When the reaction Ru(cymene)(chd)* → Ru(chd)* + cymene* on Ru(10-15) precovered with 5.9 NH per nm² (1.69 nm² cell, chd: 1,3-cyclohexadiene, cymene: p-cymene) is calculated with RPBE//rev-vdW-DF2 (remark: the barrier may be far too high, as the path may not begin at the reactant's lowest pose; the layer rearranges into a higher form than its reference, and a lower one may exist; the search may have missed a lower arrangement of the layer; the clean surface was searched harder than the layer), the transition-state energy relative to that on the clean surface, both referenced to the gas phase is 3.84 eV. When the elementary step Ta(CH₃)₃Cl₂* → Ta(CH₃)₂Cl₂* + CH₃* over the Si termination of TaSi₂(101̄2) in the presence of preadsorbed chlorine (7.9 atoms/nm²) (in-plane cell area 1.53 nm²) is calculated with r²SCAN+rVV10//rev-vdW-DF2 (remark: the same calculation in rev-vdW-DF2 missed its lab check on clean surfaces' barriers; the surface itself rearranges; counts from the reactant's rearranged layer; the top may be too high, as its layer is in a higher form than the reactant's; may include a further rebuilding of the surface; DFT didn't follow the whole path; it binds differently on the clean surface), the transition-state energy relative to that on the clean surface, both referenced to the gas phase is 1.51 eV. We ran rev-vdW-DF2 on the reaction SiH₂SiH₂* → 2 SiH₂* on Si-terminated Mo₃Si(110) precovered with 5.9 O per nm² (in-plane cell area 1.35 nm²) (remark: this method missed its lab check on clean surfaces' barriers; the saddle has no imaginary mode on a rigid slab; the layer rearranges into a higher form than its reference, and a lower one may exist) and found that its transition-state energy relative to that on the clean surface, both referenced to the gas phase is 0.01 eV. When the elementary step (CH₃)₂NNH₂* → N(CH₃)₂* + NH₂* on Mo(110) at an O precoverage of 10.7 nm⁻² (in-plane cell area 1.12 nm²) is calculated with rev-vdW-DF2 (remark: this method missed its lab check on clean surfaces' barriers; the layer has a lower arrangement that the search missed), the transition-state energy relative to that on the clean surface, both referenced to the gas phase is 0.22 eV. When the reaction Ti(CH3CH(CH3)O)4* → Ti(CH3CH(CH3)O)3(CH3C(CH3)O)* + H* on Si-terminated C54-TiSi2(111) precovered with 8.8 Si per nm² (in-plane cell area 1.82 nm²) is calculated with RPBE//rev-vdW-DF2 (remark: the barrier may be too high, as the path starts above the reactants' lowest state; the search may have missed a lower arrangement of the layer; it binds differently on the clean surface), the transition-state energy relative to that on the clean surface, both referenced to the gas phase is -0.06 eV. We ran RPBE//rev-vdW-DF2 on the reaction Si2H6* → 2 SiH3* on Co/Si-terminated CoSi(100) precovered with 1.9 (Cp) per nm² (in-plane cell area 1.56 nm²) (remark: the clean surface's value is doubtful; the clean surface's cell may differ in width) and found that its transition-state energy relative to that on the clean surface, both referenced to the gas phase is 0.19 eV. When the reaction HCOOH* → COOH* + H* on Rh(111) precovered with 9.9 F per nm² (1.01 nm² cell) is calculated with rev-vdW-DF2 (remark: this method missed its lab check on clean surfaces' barriers; the barrier may be too high, as the path starts above the reactants' lowest state; the clean surface's value is doubtful), the transition-state energy relative to that on the clean surface, both referenced to the gas phase is -0.08 eV. When the dissociation of adsorbed Si₂Cl₆ into adsorbed SiCl₂SiCl₃ and adsorbed Cl on the Si-terminated (011) surface of IrSi (b < a < c setting) precovered with 19.1 Ir per nm² (in-plane cell area 1.57 nm²) is calculated with r²SCAN+rVV10//rev-vdW-DF2 (remark: the same calculation in rev-vdW-DF2 missed its lab check on clean surfaces' barriers; the surface itself rearranges; the saddle is mainly another motion than the bond's breaking; it binds differently on the clean surface), the transition-state energy relative to that on the clean surface, both referenced to the gas phase is -1.11 eV. We ran rev-vdW-DF2 on the reaction WBr5* + H* → WBr4* + HBr* on Si-terminated tetragonal WSi2(112) precovered with 7.2 H per nm² (1.24 nm² cell) (remark: this method missed its lab check on clean surfaces' barriers; the barrier may be too high, as the path starts above the reactants' lowest state; the layer rearranges into a higher form than its reference, and a lower one may exist) and found that its transition-state energy relative to that on the clean surface, both referenced to the gas phase is 2.06 eV. When the reaction NiCp(NO)* → Ni(cyclo[CCHCHCHCH])(NO)* + H* on Al/Ni-terminated NiAl(110) precovered with 22.4 Ni per nm² (in-plane cell area 0.94 nm²) is calculated with optB88-vdW//rev-vdW-DF2 (remark: the same calculation in rev-vdW-DF2 missed its lab check on clean surfaces' barriers; the surface itself rearranges; the layer rearranges into a higher form than its reference, and a lower one may exist; it binds differently on the clean surface), the transition-state energy relative to that on the clean surface, both referenced to the gas phase is -2.28 eV. When the surface reaction Si₂Cl₆* → SiCl₂SiCl₃* + Cl* on nickel-terminated δ-Ni₂Si(100) (axes b < a < c) precovered with 13.4 silicon atoms/nm² (in-plane cell area 1.05 nm²) is calculated with RPBE//rev-vdW-DF2 (remark: the saddle is mainly another motion than the bond's breaking; it binds differently on the clean surface; the clean surface's value is doubtful), the transition-state energy relative to that on the clean surface, both referenced to the gas phase is 0.57 eV. We ran r²SCAN+rVV10//rev-vdW-DF2 on the reaction NiCp(NO)* → Ni(cyclo[CCHCHCHCH])(NO)* + H* on Si-terminated NiSi2(111) precovered with 5.2 CH3 per nm² (in-plane cell area 1.15 nm²) (remark: the same calculation in rev-vdW-DF2 missed its lab check on clean surfaces' barriers; it binds differently on the clean surface) and found that its transition-state energy relative to that on the clean surface, both referenced to the gas phase is 0.76 eV. We ran rev-vdW-DF2 on the reaction Ir(C2H4)2(Cp)* → Ir(C2H4)(Cp)* + C2H4* on Ir(111) precovered with 5.6 CO per nm² (in-plane cell area 1.61 nm²) (remark: this method missed its lab check on clean surfaces' barriers; DFT didn't follow the whole path; the clean surface's value is doubtful; it binds differently on the clean surface) and found that its transition-state energy relative to that on the clean surface, both referenced to the gas phase is 0.27 eV. When the reaction CH2CO* → CH2* + CO* on Si-terminated MnP-type RhSi(011) (axes b < a < c) precovered with 15.2 Si per nm² (1.58 nm² cell) is calculated with optB88-vdW//rev-vdW-DF2 (remark: the same calculation in rev-vdW-DF2 missed its lab check on clean surfaces' barriers; the clean surface was searched harder than the layer), the transition-state energy relative to that on the clean surface, both referenced to the gas phase is 0.70 eV. We ran r²SCAN+rVV10//rev-vdW-DF2 on the reaction Pt(CH₂CHCH₂)₂* → Pt(CH₂CHCH₂)(CH₂CHCH)* + H* on Si-terminated PtSi(011) (axes b < a < c) precovered with 15.8 Si per nm² (in-plane cell area 1.58 nm²) (remark: the same calculation in rev-vdW-DF2 missed its lab check on clean surfaces' barriers; the surface itself rearranges; the layer rearranges into a higher form than its reference, and a lower one may exist; the search may have missed a lower arrangement of the layer; it binds differently on the clean surface) and found that its transition-state energy relative to that on the clean surface, both referenced to the gas phase is 1.64 eV. We ran RPBE//rev-vdW-DF2 on H transfer to the surface (SiH₃CH₃* → SiH₂CH₃* + H*) on the Si-terminated (112) slab of tetragonal MoSi₂ with a preadsorbed Br layer of 6.5 atoms nm⁻² (in-plane cell area 1.24 nm²) (remark: the layer has a lower arrangement that the search missed; the surface itself rearranges; the layer rearranges into a higher form than its reference, and a lower one may exist; it binds differently on the clean surface) and found that its transition-state energy relative to that on the clean surface, both referenced to the gas phase is 1.57 eV. When the surface reaction Si₂Cl₆* → SiCl₂SiCl₃* + Cl* on NiSi (111), Ni/Si-terminated, carrying 1.9 Cp per nm² beforehand (in-plane cell area 1.54 nm²) is calculated with r²SCAN+rVV10//rev-vdW-DF2 (remark: the same calculation in rev-vdW-DF2 missed its lab check on clean surfaces' barriers; the clean surface's cell may differ in width), the transition-state energy relative to that on the clean surface, both referenced to the gas phase is -0.08 eV. When the reaction Sc(MeCp)3* → Sc(MeCp)2* + (MeCp)* on Al/Sc-terminated Al3Sc(111) precovered with 3.4 C2H5 per nm² (in-plane cell area 2.03 nm²) is calculated with RPBE//rev-vdW-DF2 (remark: the barrier may be too high, as the path starts above the reactants' lowest state; only an estimate, as no saddle converged; the clean surface's value is doubtful), the transition-state energy relative to that on the clean surface, both referenced to the gas phase is 2.28 eV. When the reaction Ti(N(CH3)2)2Cl2* → Ti(N(CH3)2)2Cl* + Cl* on Al-terminated Al3Ti(110) precovered with 17.9 Ti per nm² (in-plane cell area 1.4 nm²) is calculated with r²SCAN+rVV10//rev-vdW-DF2 (remark: the same calculation in rev-vdW-DF2 missed its lab check on clean surfaces' barriers; the surface itself rearranges; may include the slab's own magnetism; the program warned about an electronic state; the layer rearranges into a lower form than its reference), the transition-state energy relative to that on the clean surface, both referenced to the gas phase is -4.49 eV. When the reaction Al(CH3)2Cl* → Al(CH3)Cl* + CH3* on Al-terminated γ-TiAl(110) precovered with 8.8 Cl per nm² (in-plane cell area 1.37 nm²) is calculated with optB88-vdW//rev-vdW-DF2 (remark: the same calculation in rev-vdW-DF2 missed its lab check on clean surfaces' barriers; the layer has a lower arrangement that the search missed; the barrier may be far too high, as the path may not begin at the reactant's lowest pose; the saddle has no imaginary mode on a rigid slab; the surface itself rearranges; counts from the reactant's rearranged layer; the top may be too high, as its layer is in a higher form than the reactant's; the search may have missed a lower arrangement of the layer; may include a further rebuilding of the surface; the layer is metastable; the saddle is mainly another motion than the bond's breaking; it binds differently on the clean surface), the transition-state energy relative to that on the clean surface, both referenced to the gas phase is 2.84 eV. We ran rev-vdW-DF2 on the reaction AlH3(N(CH3)3)* → AlH3* + N(CH3)3* on Al/Rh-terminated RhAl(110) precovered with 15.8 Rh per nm² (in-plane cell area 1.01 nm²) (remark: this method missed its lab check on clean surfaces' barriers; only an estimate, as no saddle converged; the clean surface's value is doubtful) and found that its transition-state energy relative to that on the clean surface, both referenced to the gas phase is 0.35 eV. We ran RPBE//rev-vdW-DF2 on the elementary step Co(CO)₃(NO)* → Co(CO)₂(NO)* + CO* over the Si termination of CoSi₂(111) in the presence of preadsorbed hydrogen (8.1 atoms/nm²) (in-plane cell area 1.12 nm²) (remark: counts from the reactant's rearranged layer; the top may be too high, as its layer is in a higher form than the reactant's; the clean surface's value is doubtful) and found that its transition-state energy relative to that on the clean surface, both referenced to the gas phase is 0.27 eV. When the reaction Si3H8* → SiH3SiH2* + SiH3* on Ru/Si-terminated CsCl-type RuSi(110) precovered with 6.2 CO per nm² (in-plane cell area 0.97 nm²) is calculated with RPBE//rev-vdW-DF2 (remark: the barrier may be too high, as the path starts above the reactants' lowest state; the saddle has no imaginary mode on a rigid slab; the surface itself rearranges; the clean surface was searched harder than the layer), the transition-state energy relative to that on the clean surface, both referenced to the gas phase is 2.82 eV.